| Compound | Space group | Method | Result |
|---|---|---|---|
| CaMg4Si3 | P4/mmm | r2SCAN meta-GGA | principal component of the electric field gradient at the calcium site 0.52 ×10²¹ V/m²; (Vxx − Vyy)/Vzz at the Ca site 0.00; Ca quadrupolar coupling constant CQ (absolute value) 0.514 MHz; highest Ca NQR frequency 0.110 MHz; principal component of the electric field gradient at the magnesium site -0.13 ×10²¹ V/m²; (Vxx − Vyy)/Vzz at the Mg site 0.62 |
| Li6Y(BO3)3 | P21/c | r2SCAN meta-GGA | principal component of the electric field gradient at the yttrium site 4.59 ×10²¹ V/m²; (Vxx − Vyy)/Vzz at the Y site 0.37 |